Computed values

| crystal | symmetry | theory | ΔEf [eV per atom] |
|---|---|---|---|
| Ba2V4Te3O18 | C2/c | LAK | -2.31 |